Si2CGe (P3m1) by DFT-PBEsol → electronic density of states near the Fermi level (within about 0.2 eV) 0.162 states/eV per atom, average band velocity magnitude at E_F 4.723 10⁵ m/s
LaScAl2O6 (I-42m) by SevenNet-0 (machine-learned potential) → V/N 10.4 Å³/atom
HfW3C2 (P6_3/mmc), (0001)-plane biaxial strain: -2% by DFT (LDA) → electronic density of states near the Fermi level (within about 0.4 eV) 0.685 states/eV per atom
WCo2Cu (P3m1) by MACE-MPA-0 (machine-learned potential) → V/N 12.7 Å³/atom
Al4C2Si (R3m) by PET-MAD-S 1.6 (machine-learned potential) → K_0 103 GPa
InAl7N8 (P4/mmm), +3% biaxial strain in the (001) plane by PET-MAD-S 1.6 (machine-learned potential) → strain energy per atom 19.39 meV per atom, average in-plane stress (tensile positive) 11.05 GPa
EuSn2Ge3 (Pbcm) by PBE+U → largest on-site spin moment 6.750 μ_B
ZrMnAuIn (P4mm) by DFT-PBE → electronic density of states near the Fermi level (within about 0.2 eV) 0.772 states/eV per atom, average band velocity magnitude at E_F 3.375 10⁵ m/s, electron spin polarization in an energy window around E_F -46.13 %, largest on-site spin moment 3.175 μ_B